Computed values

monoclinic hafnium oxide [P2_1/c], oxygen-site fluorine paired with oxygen-site sulfur, defect charge -1, O site with CN = 3, host d(O–Hf) = 2.04–2.14 Å
functional: DFT-r2SCAN
atoms-in-molecules (AIM) charge of one hafnium atom 4.3 Å from the defect's center: 2.53 e
atoms-in-molecules (AIM) charge of one hafnium atom 4.9 Å from the defect's center: 2.64 e
atoms-in-molecules (AIM) charge of one hafnium atom 5.0 Å from the defect's center: 2.63 e
atoms-in-molecules (AIM) charge of one hafnium atom 5.1 Å from the defect's center: 2.63 e